Formula, Space group, Functional, Result
ordered Ba0.25Sr0.75BeSi, P-3m1, DFT-HSE06, computed energy gap 0.00 eV
V2CaO4, P2/c, r2SCAN+U, incompressibility 133 GPa
SnBa4, P4/nbm, DFT-r2SCAN, mass per unit volume 3.91 g/cm3; cohesive energy 2.64 eV atom⁻¹; electronic density of states at the Fermi level N(EF) 0.57 per eV per atom
KAl2GeAs, P-3m1, r2SCAN+rVV10, incompressibility 45 GPa